Calculated properties

At the r²SCAN ΔSCF on HSE06 geometries level, a Ge atom (bonded to 2 O at 1.85 to 1.96 Å and 3 Ge at 2.49 to 2.66 Å; 0.3 Å into the Ge from the interface) in a stack of Ge(001) with an overlayer of Al₂O₃ (remark: atoms' shifts narrowly missed their lab check; one small model of the interface) shows a Ge 2p XPS peak shift towards higher binding energy from the average position inside the elemental germanium of 0.56 eV.

At the rev-vdW-DF2 level, Mo(NH3)F3 adsorbed on Mo/N-terminated β-Mo2N(001) shows a shortest Mo_ads–Mo_surf distance of 2.31 Å, a shortest F–Mo bond length between adsorbate and surface of 2.04 Å, a longest Mo–F bond in the adsorbed species of 2.38 Å, an intra-adsorbate Mo–N bond length of 2.25 Å and an intra-adsorbate N–H bond length of 1.02 Å.

According to r²SCAN, heavily doped β-Ga₂O₃ (C2/m) in which Ge occupies 1.67% of the Ga positions (N_Ge = 6.3×10²⁰ cm⁻³) (periodic array of neutral dopants, site beside 4 O, at the undoped r2SCAN lattice, site symmetry m) (remark: not checked against measurements; another form is close in energy, and other methods may prefer it) has a spin-orbit correction to the Fermi energy measured from the conduction band minimum of the undoped host with rigid bands at the same electron density of 0.000 eV.

According to optB88-vdW//rev-vdW-DF2, the reaction IrF6(g) + 3 chd(g) → Ir(s) + 3 C6H6(g) + 6 HF(g) (chd: 1,3-cyclohexadiene) (remark: this method missed its lab check, putting depositions too far uphill) has a ΔE_elec of reaction of -6.27 eV, a ΔG_rxn (200 °C, each gas at 1 bar) of -9.68 eV, a ΔG_rxn (300 °C, each gas at 1 bar) of -10.34 eV and a ΔG_rxn (400 °C, each gas at 1 bar) of -11.01 eV.

According to ωB97X-D3(BJ), gaseous SnHF (name: fluorohydridotin) has a Sn–H distance of 1.774 Å, a Sn–F distance of 1.947 Å and a F–Sn–H valence angle of 93 deg.

At the PBEsol ΔSCF on HSE06 geometries level, an O atom (bonded to 3 Hf at 2.10 to 2.14 Å; 3.4 Å from the defect's centre; 2.3 Å into the amorphous HfO2 from the interface) at a Si dangling bond (backed by three Si) with P in place of the Si (charge 0; 0.5 Å into the Si from the interface) in a stack of HfO2 on Si(001) (remark: atoms' shifts narrowly missed their lab check; one small model of the interface) shows a change in the same atom's O 1s binding energy on introducing the defect of -0.02 eV, an O 1s core-level shift in the initial-state approximation, with respect to the same atom in the absence of the defect of -0.02 eV and a core-hole screening contribution to the O 1s shift with respect to the same atom in the absence of the defect of 0.00 eV.

At the PBEsol + Landauer transport level, the asymmetric 48.2° grain boundary (5 -7 1)/(-1 -1 1) (Σ15) in L12 Al3Sc (remark: the same calculation in r2SCAN missed its lab check on pure metals' clean boundaries) shows a specific resistance (resistance × area) of 1.97 fΩ m², an electron reflection coefficient R (mean), (5 7̄ 1) side incidence of 53.3 %, an electron reflection coefficient R (mean), (1̄ 1̄ 1) side incidence of 51.3 % and an area-normalised Landauer conductance, G/A of 0.2658 ×10¹⁵ S/m².

At the r²SCAN+rVV10 on rescaled rev-vdW-DF2 geometries level, a substitutional Ru impurity at a lattice site 3.7 Å beneath the (110) surface of Cu (remark: the same calculation in rev-vdW-DF2 missed its lab check on pure metals) shows a substitution energy of Ru for Cu relative to bulk Ru and bulk Cu of 0.96 eV.

According to r²SCAN, As in an interstitial position in alpha-Si₃N₄ (space group P31c, #159) has a shortest As–Si bond length, q = -3 of 2.30 Å.

At the LAK ΔSCF on r²SCAN geometries level, the O atom (of those within 4 Å) whose 1s level changes most at interstitial H (charge -1) in a-InGaZnO₄ cooled at a rate of 3 × 10¹² K/s (remark: not checked against measurements; a learned potential made the glass; without the cell's charged background, about 0.2 eV higher per unit of positive charge; most sites include a lasting rearrangement of the glass; most sites probably have a lower form) shows an average O 1s chemical shift from the mean oxygen binding energy in the defect-free film (28 sites) of -0.31 eV, an E_b(O 1s, lowest of 28 sites) − E_b(O 1s, defect-free film mean) of -1.16 eV, an O 1s BE shift vs. the defect-free film's O mean (highest of 28 sites) of 0.75 eV, a site-averaged oxygen 1s core-electron binding energy shift (ΔCEBE) for the 3 sites bonded to 2 gallium and 1 zinc atoms, relative to the oxygen mean in the defect-free film of -0.15 eV, an average O 1s binding energy shift of the 5 O atoms coordinated by 2 In, 1 Ga and 1 Zn, with respect to the O average in the defect-free film of -0.11 eV and a site-averaged oxygen 1s core-electron binding energy shift (ΔCEBE) for the 4 sites bonded to 1 indium and 2 gallium atoms, relative to the oxygen mean in the defect-free film of -0.21 eV.

According to CCSD(T)//ωB97X-D3(BJ), gaseous CF3CF2CH3 (name: 1,1,1,2,2-pentafluoropropane) (remark: not checked against measurements; the ion is at best metastable) has an adiabatic EA (large bond elongation in the anion) of -1.01 eV and a VDE (anion optimizes to a highly stretched structure) of 2.28 eV.

At the LAK on r²SCAN geometries level, an O atom (bonded to 2 In and 1 Ga; 3.58 Å from the defect) at interstitial H (charge -1; as a hydroxyl; nearest metals In at 2.6 Å, In at 2.8 Å, In at 2.8 Å, In at 2.9 Å and Ga at 3.0 Å) in a-In-Ga-O (cation ratio In:Ga = 3:1) (remark: such values missed their lab check; a learned potential made the glass; the structure isn't a minimum in HSE06; it may ionize in a larger cell; metals trap two of the electrons, and in HSE06 such forms are almost never as stable as charge +1; includes a lasting rearrangement of the glass) shows a NQCC C_Q for ¹⁷O of 4.97 MHz.

At the rev-vdW-DF2 level, *CH₂C(CH)O + *O → *CHC(CH)O + *OH on Ru(101̄5) shows a C-H bond length in the transition state (breaking bond) of 1.45 Å, a length of the forming H-O bond in the transition state of 1.36 Å, a magnitude of the TS imaginary frequency with the slab atoms held fixed of 1665 cm-1, a transition-state net Bader charge of the adsorbate of -1.66 e and an E_ZPE(TS) − E_ZPE(IS) of -0.12 eV.

According to ωB97M-V//r²SCAN+rVV10, the reaction Al* + F* + HI(g) → AlI* + HF(g) at a top Al atom (originally bonded to 2 O and 2 F) on amorphous Al2O3 with 7.2 F per nm² (1.11 nm² cell) (remark: not checked against measurements; one patch of a glass that a learned potential made; the surface is metastable, as it has a lower form) has a reaction energy of the ligand uptake step of 0.32 eV.

According to r²SCAN+rVV10, one Ti atom on free-standing monolayer h-BN with a single B vacancy, at 2% biaxial tension (where it lands) (remark: this method missed its lab check) has an atom–sheet distance, measured from the sheet's mid-plane of 0.96 Å.

At the r²SCAN level, Pt_i in amorphous Pd₇₈Cu₆Si₁₆ (relaxed from the largest voids, mean over sites) (remark: this method missed its lab check; a learned potential made the glass; other atoms move most in some hops; single hops understate the barrier to diffusion) shows an E_m of the easiest single hop of 0.77 eV.

According to rev-vdW-DF2, SiH overlayer on Mo(111) (1.2 nm² cell) has an E_form per adsorbate (mean, 0.8 nm⁻², reference states SiH₄(g), H₂(g)) of -2.01 eV, an E_form per adsorbate (mean, 5.8 nm⁻², reference states SiH₄(g), H₂(g)) of -2.34 eV, an E_form per adsorbate (mean, 9.2 nm⁻², reference states SiH₄(g), H₂(g)) of -1.87 eV, an E_form per adsorbate (mean, 10.0 nm⁻², reference states SiH₄(g), H₂(g)) of -1.81 eV, an E_form per adsorbate (mean, 10.8 nm⁻², reference states SiH₄(g), H₂(g)) of -1.70 eV and an E_form per adsorbate (mean, 11.6 nm⁻², reference states SiH₄(g), H₂(g)) of -1.57 eV.

According to transition-state theory on r²SCAN+rVV10 (no better than guessing on published processes), the initial uptake of tetrakis(ethylmethylamido)hafnium with no inhibitor on bare Cu(111) versus bare amorphous Al2O3 (precursor at 10 Pa) (remark: this method missed its lab check on sticking probabilities; first steps on ideal surfaces, not a film's selectivity; one patch of a glass that a learned potential made; this approach missed its lab check on selectivity; uptake on Cu(111) may be too high; uptake on bare Al2O3 may be too high) has a log10 of the uptake rate on Cu(111) over that on bare Al2O3 (150 °C) of 0.0, a log10 of the uptake rate on Cu(111) over that on bare Al2O3 (250 °C) of 0.0 and a log10 of the uptake rate on Cu(111) over that on bare Al2O3 (350 °C) of 0.0.

According to PBE0-D3(BJ), the gas-phase reaction Rh(EtCp)(chd) → Rh(chd) + EtCp (chd: 1,3-cyclohexadiene) has a shortest Rh-C bond length to the leaving ligand in the reactant of 2.192 Å, a max. Rh-C bond length, leaving ligand in reactant of 2.269 Å, a Σ(Wiberg-Mayer bond orders) to the leaving ligand of 1.15, a net charge on the dissociating ligand in the undissociated reactant from Bader analysis of -0.24 e and an electronic dissociation energy to frozen fragments of 486 kJ mol⁻¹.

According to PBE0-D3(BJ)//ωB97X-D3(BJ), the gas-phase dissociative electron attachment e⁻ + TiCpMe3 → TiCpMe2⁻ + CH3 (remark: not checked against measurements) has a reaction threshold energy from thermochemistry at 0 K of 1.70 eV.

According to transition-state theory on RPBE//r²SCAN+rVV10, the reaction Sb(CH3)3(g) → Sb(CH3)2* + CH3* (dissociative adsorption) at two bonded surface atoms (bare Si and bare Si) on otherwise H-covered Si(110) (1.25 nm² cell) (remark: r2SCAN+rVV10 missed its lab check on barriers; its electronic state is in doubt) has a log₁₀ of the first-order rate constant for reaction from the adsorbed state, in s⁻¹, at 400 °C of 3.1, a log₁₀ of the first-order rate constant for reaction from the adsorbed state, in s⁻¹, at 600 °C of 5.8 and a log₁₀ of the first-order rate constant for reaction from the adsorbed state, in s⁻¹, at 800 °C of 7.5.

According to one-shot HSE06 on r²SCAN+rVV10 orbitals and geometries, a free-standing (001) slab of nonpolar orthorhombic (Pbcn) Hf₀.₅Zr₀.₅O₂ with 8 cation layers (indexed on a 5.0 × 5.7 × 5.2 Å cell, Hf and Zr in alternate planes, bare) (remark: this method missed its lab check; the k-mesh can miss a band edge) has an IE from the bulk valence band edge (two-face mean) of 8.24 eV.

At the r²SCAN+rVV10 level, one Sb atom on free-standing pristine monolayer 1T-TiS2 (where it lands, in a periodic sheet of 48 atoms) shows a work function Φ from the vacuum level on the atom's side of 4.94 eV.

According to HSE06 on r²SCAN geometries, an In atom (bonded to 5 O at 2.06 to 2.19 Å) in non-crystalline In–Ga–Zn oxide with [In]:[Ga]:[Zn] = 2:1:1 (defect-free, quenched sample 7) (remark: such values missed their lab check, which had only other elements; a learned potential made the glass) has a ¹¹⁵In NMR quadrupolar coupling parameter C_Q of 135 MHz.